{"formula": "clean InAs(001)-β2(2×4)", "case": "reaction In(CH3)3(g) → In(CH3)2* + CH3* (dissociative adsorption; In(CH3)2 goes to the As atom and CH3 to the In atom) at a threefold atom at the trench's edge and the dimer atom that it bears (bare In and bare As), 2.96 nm² cell", "xc": "r²SCAN+rVV10", "length of the new In-As bond in the product [Å]": 2.61, "length of the new C-In bond in the product [Å]": 2.19}